DFT results

Within HISS+SOC, Cd$_4$AtCl$_7$ [P1, No. 1] (remark: doubtful: it includes the strain energy of another functional's geometry) is found to have an energy of mixing from CdAt2 and CdCl2 in the I-42d structure of 4.342 meV/atom.